{"formula": "monoclinic Sr₂Mn₃(HPO₄)₂(PO₄)₂", "sg": "P2₁/c", "xc": "HSE", "largest unsigned sphere-projected magnetic moment among manganese sites [μ_B]": 4.30}
{"formula": "cubic C₃H₃MnNaO₆", "sg": "P2₁3", "xc": "HSE", "largest unsigned sphere-projected magnetic moment among manganese sites [μ_B]": 4.31}
{"formula": "monoclinic iron oxyfluoride", "sg": "P2₁/c", "xc": "HSE", "largest unsigned sphere-projected magnetic moment among iron sites [μ_B]": 3.88, "largest unsigned sphere-projected magnetic moment among oxygen sites [μ_B]": 0.11, "experiment": "FeOF (P42/mnm): ordered moment = 4.8 μB (for Fe, 4.2 K)"}
{"formula": "triclinic C₃₀H₂₆CuN₄O₄", "sg": "P1̄", "xc": "HSE", "largest unsigned sphere-projected magnetic moment among copper sites [μ_B]": 0.73}
{"formula": "Cs2UBr4F2", "sg": "C2/m", "xc": "HSE", "largest unsigned sphere-projected magnetic moment among uranium sites [μ_B]": 1.59}
{"formula": "monoclinic NiTeSe₄", "sg": "C2/m", "xc": "HSE", "largest unsigned sphere-projected magnetic moment among nickel sites [μ_B]": 0.97, "largest unsigned sphere-projected magnetic moment among selenium sites [μ_B]": 0.13}
{"formula": "monoclinic Sr₂LuCrO₆", "sg": "C2/m", "xc": "HSE", "largest unsigned sphere-projected magnetic moment among chromium sites [μ_B]": 0.90}
{"formula": "CoAlW2O8", "sg": "P-1", "xc": "HSE", "largest unsigned sphere-projected magnetic moment among cobalt sites [μ_B]": 2.54, "largest unsigned sphere-projected magnetic moment among tungsten sites [μ_B]": 0.36}
{"formula": "monoclinic CrWO₄", "sg": "P2₁/c", "xc": "HSE", "largest unsigned sphere-projected magnetic moment among chromium sites [μ_B]": 2.53, "largest unsigned sphere-projected magnetic moment among tungsten sites [μ_B]": 0.48}
{"formula": "Mg3B7O13S", "sg": "I-4c2", "xc": "HSE", "largest unsigned sphere-projected magnetic moment among sulfur sites [μ_B]": 0.65}
{"formula": "tetragonal Rb₄FeTeCl₁₂", "sg": "P4/mmm", "xc": "HSE", "largest unsigned sphere-projected magnetic moment among iron sites [μ_B]": 4.09, "largest unsigned sphere-projected magnetic moment among chlorine sites [μ_B]": 0.11, "largest unsigned sphere-projected magnetic moment among tellurium sites [μ_B]": 0.10}
{"formula": "RbMoH2Cl8", "sg": "P-1", "xc": "HSE", "largest unsigned sphere-projected magnetic moment among molybdenum sites [μ_B]": 0.70}
{"formula": "monoclinic BaLa₃Mn₄O₁₀", "sg": "Cc", "xc": "HSE", "largest unsigned sphere-projected magnetic moment among manganese sites [μ_B]": 4.05}
{"formula": "rhombohedral Na₃Fe(SO₄)₃", "sg": "R3̄", "xc": "HSE", "largest unsigned sphere-projected magnetic moment among iron sites [μ_B]": 4.12}
{"formula": "monoclinic HgIr(PO₄)₂", "sg": "C2/m", "xc": "HSE", "largest unsigned sphere-projected magnetic moment among iridium sites [μ_B]": 0.52}
{"formula": "triclinic MnC₆O₆N₂H₆S₂F₆", "sg": "P1̄", "xc": "HSE", "largest unsigned sphere-projected magnetic moment among manganese sites [μ_B]": 4.29}